{"formula": "TiRh₂Al", "sg": "#123", "xc": "RPBE", "softest optical mode frequency at q = 0 (negative if unstable) [cm-1]": 102.9}
{"formula": "MnFeCo3Ni3", "sg": "P4mm", "xc": "MACE-MPA-0 (machine-learned potential)", "softest optical mode frequency at q = 0 (negative if unstable) [cm-1]": 134.7}
{"formula": "W₂S₃Se", "sg": "#25", "case": "+2% uniaxial strain along [001]", "xc": "PBE+D3(BJ)", "softest optical mode frequency at q = 0 (negative if unstable) [cm-1]": 27.24}
{"formula": "SrCaTiSnO₆", "sg": "#99", "xc": "rigid-ion Morse (force field)", "softest optical mode frequency at q = 0 (negative if unstable) [cm-1]": 66.99}
{"formula": "InGa₂AlP₄", "sg": "#115", "xc": "PBEsol", "softest optical mode frequency at q = 0 (negative if unstable) [cm-1]": 68.14, "average high-frequency dielectric constant": 10.23, "directionally averaged long-wavelength refractive index": 3.198}
{"formula": "ZrSiC₂", "sg": "#160", "case": "+1.5% uniaxial strain along [0001]", "xc": "PBEsol", "softest optical mode frequency at q = 0 (negative if unstable) [cm-1]": 128.5}
{"formula": "Sr₂ScNbO₆", "sg": "#25", "xc": "MACE-MPA-0 (machine-learned potential)", "softest optical mode frequency at q = 0 (negative if unstable) [cm-1]": -115.4}
{"formula": "orthorhombic ruthenium ditelluride", "xc": "PBEsol", "softest optical mode frequency at q = 0 (negative if unstable) [cm-1]": 101.5}
{"formula": "WOS", "sg": "#187", "xc": "optB88-vdW", "softest optical mode frequency at q = 0 (negative if unstable) [cm-1]": 15.55}
{"formula": "germanium monoxide", "case": "2D form", "xc": "PBEsol", "softest optical mode frequency at q = 0 (negative if unstable) [cm-1]": 119.7}
{"formula": "Ru₂CoNi", "sg": "#123", "xc": "PBE", "softest optical mode frequency at q = 0 (negative if unstable) [cm-1]": 162.0}
{"formula": "WMoN₂", "sg": "#194", "case": "+1.5% biaxial strain in the (0001) plane", "xc": "PET-OMat-S (machine-learned potential)", "softest optical mode frequency at q = 0 (negative if unstable) [cm-1]": 74.21}
{"formula": "cubic Laves phase yttrium dialuminide", "case": "-0.5% biaxial strain in the (001) plane", "xc": "PBE", "softest optical mode frequency at q = 0 (negative if unstable) [cm-1]": 156.3}
{"formula": "SrPbSi₂O₆", "sg": "#123", "xc": "PBE", "softest optical mode frequency at q = 0 (negative if unstable) [cm-1]": 110.1}
{"formula": "GeSi₂", "sg": "#44", "xc": "r2SCAN", "softest optical mode frequency at q = 0 (negative if unstable) [cm-1]": 109.8}
{"formula": "Lu₂GaAlS₅O", "sg": "#8", "xc": "MACE-MPA-0 (machine-learned potential)", "softest optical mode frequency at q = 0 (negative if unstable) [cm-1]": -225.4}